Simulation summary

hexagonal CsDyS2 (space group P63/mmc)
functional: r²SCAN
volume: 29 Å³ per atom

tetragonal Mn3Co4Si(100) surface (space group I4/mmm)
functional: r²SCAN
work function: 4.5 eV

α-CaAlF5 (space group C2/c), (11-2) surface
functional: r²SCAN
ionization potential: 8.8 eV

cubic In3AlSb4(110) surface (space group P-43m)
functional: r2SCAN+rVV10
surface energy: 0.6 J/m²

orthorhombic Tl2SnS3 (space group Cmcm)
functional: HSE
net magnetic moment: 0.0 μB per atom

orthorhombic Rb2S3 (space group Cmc21)
functional: HSE
computed band gap: 2.4 eV

monoclinic PtTeO4 (space group C2/c)
functional: r²SCAN
net magnetic moment: 0.0 μB per atom

beta-PbO (space group Pbcm)
functional: HSE06+D3
formation energy: -1.0 eV per atom
expt.: formation enthalpy -218.1 kJ/mol, or -1.13 eV/atom (massicot, 298.15 K)